r2SCAN gives KBaNi4P4 (No. 123) a density of 4.83 g/cm³, an energy above competing phases of 24 meV/atom, a cohesive energy of 4.23 eV/atom and a states at Fermi level of 0.64 per eV per atom.
r2SCAN gives the (110) surface of LiNiN (P4/mmm) a work function of 4.4 eV.
r2SCAN predicts that Zr3CuN (No. 63) has a density of 7.04 g/cm³, an energy above competing phases of -27 meV/atom, a cohesive energy of 6.09 eV/atom and a states at Fermi level of 0.66 per eV per atom.
HSE06 predicts that MgZnO2 (No. 156) has an energy of formation of -2.1 eV/atom.
evGW0 gives CaHgO2 (No. 166) a computed band gap of 4.6 eV.
HSE06 gives spinel Y2MgS4 (No. 227) a volume of 25 Å³/atom.
r2SCAN gives SrAg4Al6 (No. 187) a net moment of 0.0 μB/atom.
r²SCANh predicts that antiperovskite Ca3SnO (No. 221) has an energy of formation of -1.8 eV/atom.
r2SCAN predicts that a LiAu2Si(2 0 1) slab (No. 62) has a work function of 4.5 eV.
rev-vdW-DF2 predicts that yttrium tritelluride (No. 63) has a density of 6.54 g/cm³, an energy above competing phases of -21 meV/atom and a states at Fermi level of 0.24 per eV per atom.
RPBE predicts that a Sr2Cd3Ga(0 0 1) slab (No. 8) (remark: on the SrGa side of (001), next to Cd, Ga and Sr) has a barrier to splitting gaseous N2 in RPBE of 2.64 eV, a barrier to splitting adsorbed N2 in RPBE of 2.78 eV, a transition-state energy for splitting N2 in RPBE of 2.641 eV and an energy of N2's fragments side by side in RPBE of 2.17 eV.
r2SCAN gives Nb3N2 (No. 167) a shear modulus of 130 GPa and a Young's modulus of 339 GPa.
r2SCAN gives SrAcIn2 (No. 225) an energy of formation of -0.6 eV/atom.
r2SCAN gives ZnPt3O6 (Cmmm) an energy of formation of -0.9 eV/atom.
HSE06 with spin-orbit coupling where it matters gives Mg2SnGeP4 (No. 82) (carriers: electrons) a mean electron mass of 0.43 m_e.
r2SCAN predicts that Ni5IrIn3Pb3 (Pmm2) has a volume of 18 Å³/atom.